Calculated properties

PBEsol predicts that the (110) surface of Pt2ZnSi2 (C2/m) (12.4 Å film) has a calculated energy gap of 0.00 eV. HSE12s predicts that RaNaAgSiS4 (C2) has a calculated energy gap of 3.17 eV.